{"compound": "KSH", "space_group": "P21/m", "method": "r2SCAN+rVV10", "mean atomic volume [A^3/atom]": 22.4}
{"compound": "Sc5PTe4", "space_group": "R-3m", "method": "r2SCAN+rVV10", "mean atomic volume [A^3/atom]": 23.8}